RbCsCl<sub>2</sub> (P-3m1, no. 164), +2% biaxial strain in the (0001) plane | DFT (PBEsol) | volume 38.9 Å³/atom
NiCo<sub>2</sub>Fe<sub>2</sub> (R3m, no. 160), on the lattice of Fe2Co2Pt | r2SCAN meta-GGA | mean nearest-neighbour (NN) spacing 2.536 Å | mean Ni-site bond distance (CN = 12) 2.602 Å